When near-interface oxygen vacancy in a-La2O3/a-HfO2 (interface 1, depth 3.5 Å into a-La2O3, 4 lanthanum neighbors) is calculated with HSE06 hybrid DFT (remark: one site in one model; the glass itself may hold the carrier; a lower electronic state wasn't relaxed; includes a wider rearrangement of the stack; not converged with the cell's size; this method missed its lab check; includes rebonding), the mass-weighted displacement ΔQ between the charge states (0/-2) is 16.3 amu^½ Å.